Computed values

CdSn₂O₂Cl₂ (space group C2/m, #12) by DD-r²SCANH → computed lowest direct bandgap 3.725 eV